First-principles data

According to PBEsol, the band of the Si-O stretch of OH bonded to Si (mixed with the bend of OH bonded to Si; motion of the slab's own bonds; 5 modes per cell) at the reacting site before the step O-H* + Ru(EtCp)(dmpd) → O-Ru(dmpd)* + EtCpH (dmpd = 2,4-dimethylpentadienyl) on α-cristobalite SiO2(101) with 4.9 single silanols per nm² (1.6 nm² cell) (remark: not checked against measurements; rough, from few k-points) has a sum of the two in-plane components of the infrared intensity per cell of 610 km/mol.
According to r²SCAN with semicore states, an O atom (bonded to 2 In and 2 Ga at 2.00 to 2.22 Å) in amorphous In-Ga oxide (In:Ga = 1:2) (defect-free, quenched sample 4) (remark: such values missed their lab check; a learned potential made the glass) has a ¹⁷O C_Q of 1.68 MHz.
According to r²SCAN+rVV10, the band of the antisymmetric deformation of CH3 bonded to Si (6 modes per cell) at the reacting site after the step N-H* + SiMe3(NMe2) → N-SiMe3* + HNMe2 on GaN(101̄0) with NH₂ and H coadsorbed one per site on all first-layer Ga and N atoms respectively (1.0 nm² cell) (remark: the product may have lower forms) has a harmonic vibrational frequency of the band's lowest mode of 1425 1/cm, a harmonic vibrational frequency of the band's highest mode of 1454 1/cm, a band position in the harmonic approximation with the electric vector perpendicular to the surface of 1451 1/cm and a harmonic vibrational wavenumber for polarisation in the surface plane of 1441 1/cm.
At the DD-PBE0 on HSE06 geometries level, a defect pair of a W substitutional on Hf and an O interstitial in ordered Hf₀.₅Zr₀.₅O₂ (#7) (polar orthorhombic phase, Hf and Zr in alternate (001) planes, charge -2, spin 1, about C1 symmetry, nucleus: Hf with 7 O at 2.05 to 2.24 Å, 3.5 Å from the atom with the most spin) (remark: hardly checked against measurements for such a metal; the isotropic part lacks core polarization) shows a ¹⁷⁷Hf Fermi contact hyperfine interaction of 11.0 MHz and a ¹⁷⁷Hf dipolar HFC A_dip (A∥ = A_iso + 2A_dip) of 0.42 MHz.
According to PBEsol ΔSCF on r²SCAN+rVV10 geometries, a C atom (in C12H10Co2O6; bonded to O and Co, and to N of the surface; one of 2 alike) of reacted dicobalt hexacarbonyl tert-butylacetylene (rearranged) on bare AlN (101̄0) substrate (coverage 0.59 per nm²) (remark: its lab check passed, but had no case like this; other products may be lower; less sure, as electrons probably drifted into a level that the hole pulls down) has a BE(C 1s) relative to E_vac of the surface prior to adsorption (single-line experimental calibration) of 292.05 eV.
According to HSE06 on r²SCAN geometries, a Zn atom (bonded to 4 O; 3.56 Å from the defect) at an O vacancy holding one H (charge +1; as H on metal; the missing O was bonded to 2 In and 2 Zn; nearest metals Zn at 1.9 Å, In at 2.2 Å, In at 2.4 Å, Zn at 2.7 Å and Zn at 3.6 Å) in amorphous InZnO_x (In/Zn = 1/5) (remark: such values missed their lab check; a learned potential made the glass) has a QCC C_Q for Zn-67 of 13.8 MHz.
At the r²SCAN level, an interstitial W atom in monoclinic HfO₂ (net spin 1 μB at charge +5 and 0 μB at charge +4) (remark: the spin is unsure; an unsure charge correction; the host also self-traps holes; such energies were too low in their lab check) shows an Eem for hole capture at q = +4 (vertical, if radiative) of 0.45 eV and a vertical optical ionization energy, hole to the valence band, initial charge state +5 of 2.02 eV.
According to rev-vdW-DF2, MoH2Cp2 adsorbed on Si-terminated tetragonal MoSi2(112) precovered with 19.4 Mo per nm² (1.65 nm² cell) (remark: an adsorbate's ring lies on the surface, and has nearly left its metal; an adsorbed state may be short-lived) has a total net Bader charge summed over the adsorbate atoms of -1.20 e, a ΔΦ_ads of -0.75 eV and a highest-frequency harmonic mode of the adsorbate of 3150 1/cm.
According to r²SCAN-D4//ωB97X-D3(BJ), the gas-phase oxidative addition Ir(acac)(cod) + CH4 → IrH(acac)(CH3)(cod) (acac: acetylacetonate, cod: 1,5-cyclooctadiene) (remark: the same calculation in ωB97M-V missed its lab check on transition metals' reaction enthalpies; a species has a lower, rearranged form) has a ΔH of reaction at 298 K of 47.3 kJ mol⁻¹.
According to HISS, a defect pair of a N substitutional on O and a Zn vacancy in wurtzite ZnO (net spin 2 μB at charge +1 and 1 μB at charge 0, in a metastable form at charge +1) (remark: one charge is never the lowest (negative U); this method missed its lab check) has a (+1/0) donor level above the valence band of 2.42 eV and a donor ionization energy (+1/0) of 1.04 eV.
At the r²SCAN with semicore states level, an O atom (bonded to 2 In and 1 Ga at 1.84 to 2.15 Å) in amorphous InGaO_x (In/Ga = 2/1) (defect-free, quenched sample 3) (remark: such values missed their lab check; a learned potential made the glass) shows a ¹⁷O C_Q of 3.77 MHz.
According to LAK on r²SCAN geometries, an O atom (bonded to 3 In and 1 Ga at 1.96 to 2.32 Å) in a-InGaZnO (In:Ga:Zn = 3:2:1) (defect-free, quenched sample 4) (remark: such values missed their lab check; a learned potential made the glass) has a ¹⁷O C_Q of 2.14 MHz.
According to LAK on r²SCAN geometries, a Ga atom (bonded to 4 O at 1.87 to 1.89 Å) in a-InGaZnO (In:Ga:Zn = 2:3:1) (defect-free, quenched sample 3) (remark: such values missed their lab check; a learned potential made the glass) has a ⁷¹Ga quadrupolar coupling constant C_Q of 13.4 MHz.
According to LAK on r²SCAN geometries, an H atom (neighbours In at 1.68 Å (which has 4 O), Ga at 2.13 Å (3 O); nearest O at 2.42 and 2.48 Å) at an O vacancy holding one H (charge -1; as H on metal; the missing O was bonded to 1 In and 2 Ga; nearest metals Ga at 1.4 Å, Ga at 1.6 Å, In at 2.4 Å, Ga at 2.9 Å and Ga at 3.4 Å) in amorphous InGaO_x (In/Ga = 1/5) (remark: such values missed their lab check, which had only other elements; a learned potential made the glass; metals trap two of the electrons, and in HSE06 such forms are almost never as stable as charge +1) has a ²H C_Q of 0.077 MHz and a quadrupolar asymmetry parameter ηQ of 0.18.
At the HSE06 ΔSCF on r²SCAN+rVV10 geometries level, a surface Y atom (bonded to 5 O, and to F of the adsorbate; 1.2 Å below the adsorbate-free surface's top heavy atom) beside reacted hexafluoroacetylacetone (enol) (split into C5HF6O2 (on Y) and H (on O)) on pristine bixbyite-type Y₂O₃(111) (coverage 0.52 per nm²) (remark: its lab check passed, but had no case like this; other products may be lower; less sure for a transition metal in a compound) shows a XPS chemical shift of Y 3d5/2 from the substrate component of 0.25 eV.
According to r²SCAN, Se-doped BP (F-43m, 6.25% of P sites substituted, 2.7×10²¹ cm⁻³) (periodic array of neutral dopants, at the undoped r2SCAN lattice, no spin-orbit coupling) (remark: the same calculation in HSE06 missed its lab check) has an optical effective mass for the same electron doping modeled by a rigid Fermi-level shift in the undoped host of 0.443 mₑ and an unscreened intraband plasma energy ħω_p of the dopant-free host with the Fermi level rigidly shifted to the same electron density of 2.89 eV.